A S atom occupying a N lattice site (S_N) in Si2CN4 [No. 41] (at the 8b Wyckoff position with 1 C nearest neighbours, average distance 1.21 Å) was studied in r²SCAN with HSE06 band edges (remark: the carriers may be the host's own; a charge may not be stable; the host's gap may be too narrow; this method missed its lab check), where its transition level ε(−/2−) measured from the VBM equals 4.96 eV and its transition level ε(−/2−) measured down from the CBM equals 0.82 eV.
The Mg-C pair (Mg_Si–C_i) in 4H-SiC (4H polytype, charge -1, spin 1/2, on the quasi-cubic site of Si, about Cs symmetry, nucleus: C with 4 Si at 1.86 to 1.90 Å, 3.03 Å from the atom with the most spin, mean of 2 alike) was studied in hybrid DFT (HSE06), where its A(¹³C) principal value (smallest in magnitude) equals 9.66 MHz, its ¹³C hyperfine tensor eigenvalue with the second-largest absolute value equals 9.74 MHz, its ¹³C hyperfine tensor eigenvalue with the largest absolute value equals 15.2 MHz and its core-polarization correction to the ¹³C Fermi-contact hyperfine coupling equals -1.49 MHz.
Within optB88-vdW//rev-vdW-DF2, Si3H8* → SiH3SiH2SiH2* + H* on CoSi2(111), Si-terminated, 6.3 CH2CHCH2 nm⁻² precoverage (1.12 nm² surface supercell) (remark: not checked against measurements; the surface itself rearranges; the layer rearranges into a higher form than its reference, and a lower one may exist; an adsorbed state may be short-lived; the search may have missed a lower arrangement of the layer) is found to have a reaction energy for separately adsorbed reactants and products of 1.08 eV.
The Al-Ta pair (Al_Hf–Ta_Hf) in monoclinic HfO2 (charge-state-specific ground-state geometry) was studied in hybrid DFT (HSE06) (remark: its two charges lie on unlike sites or axes; not checked against measurements), where its acceptor ionization energy (0/−) equals 4.86 eV, its pressure dependence of the (0/-1) level above EV, d(ET − EV)/dP equals 15 meV/GPa and its d(EC − ET)/dp, 0/-1 level equals -14 meV/GPa.
Within r²SCAN+rVV10, the reaction Cl* + SiH3* → SiH3Cl (ligand's removal by a reducing agent's fragment; following SiH3Cl → SiH3* + Cl*; the grafted Si is bonded to three Co of the surface) on pristine Co(0001) surface (surface cell area 0.84 nm²) is found to have a ZPE contribution to the reaction energy, taken to the separated products of 0.04 eV.
Within harmonic transition-state theory on optB88-vdW//rev-vdW-DF2, the reaction Al(EtCp)(CH3)2* → Al(EtCp)(CH3)* + CH3* on Al/Ru-terminated RuAl(110) (remark: the same calculation in rev-vdW-DF2 missed its lab check on barriers; an adsorbate's ring lies on the surface, and has nearly left its metal) is found to have a log₁₀ of the forward rate constant kf (s⁻¹) at 200 °C of 13.0, a log₁₀ of the forward rate constant kf (s⁻¹) at 300 °C of 13.0, a log₁₀ of the forward rate constant kf (s⁻¹) at 400 °C of 13.0 and a base-10 logarithm of the per-site reverse rate constant in s⁻¹ at 300 °C and unit coverages of 11.4.
An ordered monolayer of the phosphonic acid C12H24F3O3P (R-PO(OH)2 → RPO3H* + H*, R = 12,12,12-trifluorododecyl, H* on a surface anion) on pristine (-111) facet of monoclinic-phase ZrO2 was studied in BEEF-vdW on rev-vdW-DF2 geometries (remark: this kind of calculation missed its lab check; at one density or more, a proton has passed between the heads, so the equation gives their average form; at one density or more, protons moved, so the layer isn't quite the equation's product), where its grafting density that minimizes the energy per molecule (candidates 2.25 and 4.51) equals 2.25 molecules/nm².
Interstitial Cl in WN [Pm-3m] (most stable site, Cl takes a site of N and pushes that atom out, Cl next to 4 W and 8 N, host N displaced off the lattice sites, Cl taken from Cl2 gas) was studied in RPBE on rescaled r²SCAN geometries (remark: not checked against measurements; the lowest interstitial has a host atom off its site, which may take a high barrier to reach; in the undisturbed crystal it would dissolve less, bind to vacancies much more strongly and perhaps move faster), where its dissolution energy neglecting zero-point vibrations equals 3.61 eV and its impurity solution energy after r2SCAN zero-point correction equals 3.66 eV.